Simulation summary

| Crystal | Symmetry | Case | Method | Remark | Mean atomic volume [Å³ per atom] |
|---|---|---|---|---|---|
| NdGeBi | Cmcm | - | r2SCAN | - | 28 |
| Ni4ZnSb | C2/m | - | PBEsol | - | 12 |
| Zn2Hg2CdSe5 | I-4m2 | - | PET-OMat-S (machine-learned potential) | - | 28 |
| Zn6S3Se2Te | P-4m2 | - | PET-OMat-S (machine-learned potential) | - | 23 |
| Ni2C | I4/mcm | 8 GPa | r2SCAN+SOC | - | 8 |
| Mg4Mn4Si3Ge | I4mm | +0.5% uniaxial strain along [110] | HSE06 | not the ground state; doubtful | 18 |
| HfTaGe4 | C2/m | - | PET-OMat-S (machine-learned potential) | - | 17 |
| AuMgSr2 | R3m | - | PBEsol | - | 36 |